Compound  System  Theory  Remark  Binding energy E_b of the iodine 3d5/2 level with respect to the vacuum level of the surface without adsorbates (calibrated to one measured line) [eV]
amorphous HfO2 with 6.7 OH per nm²  I atom (bonded to Ti; accepting 2 H bonds from O; one of 3 alike) of intact adsorbed TiI4, coverage 0.84 per nm²  HSE06 ΔSCF on r²SCAN+rVV10 geometries  its lab check passed, but had no case like this; one small patch, and a learned potential made the glass  623.63